When a free-standing 2D crystal of titanium disulfide is calculated with PBE, the ionization potential is 5.75 eV.
When a free-standing 2D crystal of thallium gallium disulfide (both in-plane lattice constants changed by -1%) is calculated with HSE06@PBE (remark: doubtful), the ionization potential is 7.01 eV.
When a free-standing 2D crystal of ZrTiSnSe₆ (both in-plane lattice constants changed by +1.2%) is calculated with PBE, the ionization potential is 5.80 eV.
We ran PBE on a sheet of HfSnN2Cl2 (remark: doubtful) and found that its ionization potential is 7.02 eV.
We ran PBE0@PBE on a free-standing 2D crystal of BaIn₂Te₄ (using the BaBi₂Te₄ cell parameters) and found that its ionization potential is 6.51 eV.
We ran HSE06@PBE on a free-standing 2D crystal of tellurium monoiodide (both in-plane lattice constants changed by +1.5%) and found that its ionization potential is 5.89 eV.
We ran PBE on a free-standing 2D crystal of ordered MoS₀.₅Se₁.₅ (+1% uniaxial strain along the shortest lattice vector) (remark: doubtful) and found that its ionization potential is 5.32 eV.
We ran r2SCAN on a free-standing 2D crystal of cobalt chloride and found that its ionization potential is 6.91 eV.
We ran PBE on a sheet of Sb2SeTe2 (+0.75% biaxial strain in its plane) (remark: doubtful) and found that its ionization potential is 5.48 eV.
When a sheet of V2MoS6 is calculated with PBEsol, the ionization potential is 5.91 eV.
We ran HSE06 on a sheet of GeSSe (-3% biaxial strain in its plane) (remark: doubtful: the result may owe much to the strain of another method's geometry) and found that its ionization potential is 5.76 eV.
When a sheet of PbO (+0.5% biaxial strain in its plane) is calculated with PBE, the ionization potential is 4.07 eV.
When a free-standing 2D crystal of WSeTe is calculated with PBEsol, the ionization potential is 4.87 eV.
We ran PBE on a free-standing 2D crystal of VSeTe (using the MoSeTe cell parameters) (remark: doubtful) and found that its ionization potential is 4.86 eV.
When a free-standing 2D crystal of BiSb₃Se₂Te₄ (-0.5% uniaxial strain along the shortest lattice vector) is calculated with PBEsol, the ionization potential is 5.05 eV.
When a free-standing 2D crystal of HfSSe is calculated with HSE06, the ionization potential is 6.21 eV.